First-principles data

Q: What does LAK on r2SCAN geometries give for an O atom (bonded to 2 In and 1 Ga; 3.82 Å from the defect) at an O vacancy holding one H (charge +1; as H on metal; the missing O was bonded to 2 In and 2 Zn; nearest metals Zn at 2.0 Å, Zn at 2.0 Å, In at 2.1 Å, Zn at 3.2 Å and Ga at 3.3 Å) in a-InGaZnO₄ model prepared by cooling at 270 K/ps (remark: such values missed their lab check; a learned potential made the glass; includes a lasting rearrangement of the glass)?
A: The C_Q(¹⁷O) is 4.91 MHz.